When Hf2O6RbY (P-31m) is calculated with r²SCAN+rVV10, the net spin moment is 0.00 Bohr magnetons per atom.

When defect chalcopyrite CdGa2S4 (I-4) is calculated with r²SCAN+rVV10, the bulk modulus B is 46 GPa.

When Cs2O10S3 (P-1) is calculated with r²SCAN+rVV10, the shear elastic modulus is 6 GPa and the elastic modulus is 17 GPa.

We ran the study of adsorption in HSE06+D4 (starting from r²SCAN's structures) on tetragonal thallium indium diselenide(110) and found that its O adsorption energy (HSE06+D4) is 1.97 eV, its S adsorption energy (HSE06+D4) is 0.30 eV and its ΔE_O* − ΔE_S* at the HSE06-D4 level is 1.67 eV.

We ran r2SCAN meta-GGA on MoNbO4 (I4_1md) and found that its maximum atomic magnetic moment μ_max is 0.50 μ_B, its saturation magnetization is 0.00 T, its Fermi-level spin polarization magnitude is 0.00 % and its min(E_non-FM) − E_FM is -20 meV per magnetic atom.

We ran r2SCAN meta-GGA on Mo8Nb12Pd7S32Sc2Se8 (R3m) and found that its E_form is -1.05 eV atom⁻¹.

When Dy5In2Ir2Sc3 (F-43m) is calculated with DFT (PBEsol), the density is 9.01 g/cc, the formation energy with respect to competing phases is 46 meV per atom and the total density of states (TDOS) at E_F is 0.58 per eV per atom.

When Na2O11Ti6 (C2/m) is calculated with r2SCAN meta-GGA, the shear elastic modulus is 58 GPa and the elastic modulus is 150 GPa.

When AgF2PS (P2_1/c) is calculated with HSE06 hybrid DFT, the calculated direct band gap is 4.25 eV.

We ran r2SCAN meta-GGA on Ag23HgO32P7Pb(1-11) (P1) (remark: may be polar) and found that its E_surf is 0.51 J/m2.

When hexagonal Laves phase Cr2Ta is calculated with r2SCAN meta-GGA, the E_form is 0.07 eV atom⁻¹. Experiment gives Cr2Ta (cubic, Fd-3m) a formation enthalpy of -0.0933 eV/atom (298 K).

When LuPdSc (C2/m) is calculated with r2SCAN meta-GGA, the bulk modulus B is 89 GPa.

We ran HSE06 hybrid DFT on Li2N4ZnZr2 (P3m1) and found that its average volume per atom is 11.1 Å³/atom.

When carbon in an interstitial position in Ge4LaNi9 (I4/mcm) is calculated with r2SCAN meta-GGA, the binding energy (BE) of one additional C atom is -0.15 eV, the volume change on inserting one C atom is 7.7 Å³ and the change in total magnetization of the cell upon insertion of one C atom is 1.58 μ_B.

We ran r²SCAN+U+rVV10 on Mn13(As3O6)4(OH)14 (P-1) and found that its average volume per atom is 13.3 Å³/atom.

When scandium molybdate (R-3c) is calculated with r2SCAN meta-GGA, the depth of the hole polaron level is 1.64 eV and the energy gain upon hole self-trapping is 0.60 eV.

We ran r²SCAN+U on CuLa16Ni7O32 (P-1) and found that its shear elastic modulus is 69 GPa and its elastic modulus is 178 GPa.

When CuS6Zr3 (P31m) is calculated with r2SCAN meta-GGA, the bulk modulus B is 54 GPa.

We ran r²SCAN+rVV10 on TbLu3Br6 (C2/m) and found that its bulk modulus B is 21 GPa.

We ran r²SCAN+U on FeNi19O20 (C2/m) and found that its E_form is -1.24 eV atom⁻¹.

We ran HSE06 hybrid DFT on C53O (R3m) and found that its E_form is 0.18 eV atom⁻¹.

When hydrogen in an interstitial position in C2Nb2Ta (R-3m) is calculated with r2SCAN meta-GGA, the binding energy (BE) of one additional H atom is 0.32 eV, the volume change on inserting one H atom is 1.8 Å³ and the change in total magnetization of the cell upon insertion of one H atom is 0.00 μ_B.

We ran DFT-LDA on Zr3Ni3InSb2 (Imm2) and found that its shear elastic modulus is 79 GPa and its elastic modulus is 200 GPa.

We ran r²SCAN+rVV10 on tin (P6/mmm) and found that its shear elastic modulus is 28 GPa and its elastic modulus is 72 GPa. In the lab, Sn (I41/amd) shows a Young's modulus of 55 GPa (298 K). In the lab, Sn (body-centred tetragonal, I41/amd) shows a shear modulus of 19 GPa.

When Ca4O10Ti3(010) (Pmc2_1) is calculated with r2SCAN meta-GGA (remark: perhaps lowered by a distortion), the E_surf is 1.01 J/m2.

We ran r2SCAN meta-GGA on Se3Zr2(010) (C2/m) and found that its WF is 4.24 eV.

When AsGa38N37 (P3) is calculated with r2SCAN meta-GGA, the shear elastic modulus is 110 GPa and the elastic modulus is 278 GPa.

We ran RPBE on tetragonal diplatinum silicide(101) (remark: on (101), nearest to Pt) and found that its DFT-RPBE energy of side-by-side CH4 dissociation products is 1.07 eV.

We ran r2SCAN meta-GGA on C2MgN2Ti3 (R-3m) and found that its E_form is -1.26 eV atom⁻¹.

We ran HSE06 hybrid DFT on CsRb3MgI6 (R-3c) and found that its calculated E_g is 4.38 eV.

We ran r²SCAN+rVV10 on B6ErHoTa (P-6m2) and found that its bulk modulus B is 217 GPa.

We ran r2SCAN meta-GGA on LaCoGe (P213) and found that its shear elastic modulus is 21 GPa and its elastic modulus is 58 GPa.